At the PW6B95-D3(BJ)//ωB97X-D3(BJ) level, the product complex of the gas-phase abstraction Ir(EtCp)(CO)2 + O → Ir(cyclo[C(CHCH3)CHCHCHCH])(CO)2 + OH (2S+1 = 3) (remark: not checked against measurements) shows an enthalpy relative to the separated reactants at 298 K of -122.8 kJ/mol. At the r2SCAN ΔSCF on r2SCAN+rVV10 geometries level, an O atom (bonded to C and Si) of intact adsorbed Si(OEt)4 on bare cubic TaN(100), distorted (coverage 0.65 per nm²) (remark: not checked against measurements; the thin slab distorts; the surface is metastable, as it has a lower form; the slab is probably too thin, so it may be 0.4 eV off; the hole is probably overscreened in this small cell) shows a core-level O 1s binding-energy shift (relative to O bonded to C and Si in gaseous Si(OEt)4, after adding the adsorbate-free surface's work function) of -0.77 eV and a final-state (screening) part of the O 1s shift (relative to O bonded to C and Si in gaseous Si(OEt)4, after adding the adsorbate-free surface's work function) of -1.70 eV. According to DFT (PBEsol), the (30-34) surface of Co in P63/mmc (unreconstructed, terrace ending in a close pair of planes, vicinal to (10-11), second lowest-energy edge termination in PBEsol, whose least coordinated atom is Co with 7 neighbours) (remark: not checked against measurements) has an electron work function of 4.83 eV. As measured, Co (hcp, P63/mmc) has a work function of 5 eV. At the r2SCAN meta-GGA level, an O atom (bonded to 3 In; 2.87 Å from the defect) at an O vacancy (charge +2; the missing O was bonded to 3 In and 1 Ga; nearest metals In at 2.4 Å, In at 2.5 Å, Ga at 2.6 Å, In at 2.8 Å and Zn at 3.4 Å) in amorphous In-Ga-Zn oxide (In:Ga:Zn = 5:1:6) (remark: such values missed their lab check; a learned potential made the glass) shows a ¹⁷O C_Q of -5.03 MHz and a quadrupolar asymmetry parameter ηQ of 0.88. At the r2SCAN+rVV10 level, the band of the rock of CH3 bonded to C (the highest in wavenumber of 5 such; 2 modes per cell) at the reacting site after the step O-SiMe3* + [AlMe2(OiPr)]2 → O-Al2Me3(OiPr)2* + SiMe4 (earlier: SiMe3(NMe2) binds at O-H and loses NMe2 as HNMe2) on alpha-cristobalite SiO2 (101) surface carrying 4.9 × 10¹⁴ single silanols/cm² (in-plane cell area of 1.6 nm²) (remark: the product may have lower forms) shows a portion of the band attributable to the stated motion of 69 %. At the LDA on r2SCAN+rVV10 geometries level, a vacuum-separated ZrO2 (110) slab containing 6 cation planes and constructed from the tetragonal structure (space group P42/nmc) (Miller indices referred to a 3.6 × 3.6 × 5.2 Å cell, 3 H2O adsorbed per 26 Å² surface cell on each side) (remark: the same calculation in r2SCAN+rVV10 missed its lab check; the bare film is only metastable) shows an adsorption energy per H2O relative to the bare film (negative if favorable) of -1.802 eV. At the HISS level, Ta on Al's site in alpha-Al2O3 in R-3c (net spin 2 μB at charge 0 and 3 μB at charge -1) (remark: such barriers missed their lab check, and real ones can be far lower) shows a classical electron capture barrier at charge 0 from the configuration coordinate diagram of 0.15 eV and a Marcus barrier for conduction-band electron capture by the 0 charge state of 0.15 eV. According to r2SCAN+rVV10, the band of the wag of H bonded to Mo and Si (the higher in wavenumber of 2 such; one mode per cell) at the reacting site before the step SiH2Cl* → SiH2* + Cl* (earlier: SiH2Cl2 dissociates at its bond to Cl) on bare Mo(110) (1.1 nm² cell) (remark: not checked against measurements) has an IR intensity per cell with the field normal to the surface of 3.6 km/mol. At the r2SCAN on HSE06 geometries level, Si-site Cr (Cr_Si) in β-silicon carbide (3C polytype, charge +1, spin 1/2, about D2d symmetry, nucleus: C with 1 Cr at 1.90 Å and 3 Si at 1.90 to 1.92 Å, 1.9 Å from the atom with the most spin, mean of 4 alike) (remark: in a test radical the isotropic part was over 25% off the all-electron value) shows a ¹³C Fermi contact term a of -25.0 MHz and a ¹³C anisotropic hyperfine parameter b (A∥ = a + 2b) of 2.20 MHz. According to r2SCAN meta-GGA, Ga-site Nb (Nb_Ga) in luzonite-type Ga0.75Al0.25As (ordered phase of the alloy) has a net atomic charge of Nb from Bader analysis, defect charge state +2 of 1.48 e, a net atomic charge of Nb from Bader analysis, defect charge state +1 of 1.38 e and a net atomic charge of Nb from Bader analysis, defect charge state 0 of 1.24 e. According to r2SCAN+rVV10//rev-vdW-DF2, the reaction Rh(CH2CHCHCH2)(Cp)* → Rh(CH2CHCHCH2)* + (Cp)* on Rh(211) precovered with 7.9 O per nm² (1.78 nm² cell) (remark: the same calculation in rev-vdW-DF2 missed its lab check on clean surfaces' barriers; the layer rearranges into a higher form than its reference, and a lower one may exist; the saddle is mainly another motion than the bond's breaking; the slab's lower magnetic state isn't used) has a forward activation barrier from the adsorbed reactant of 0.52 eV and a transition-state energy referenced to the vapor-phase reactant of -1.81 eV. According to r2SCAN+rVV10, a single adatom of Mn at a step of type A (square microfacet) on Pd(111) (remark: the slab's magnetism may be an artefact) has an energy at the lower step edge relative to the terrace of -0.874 eV.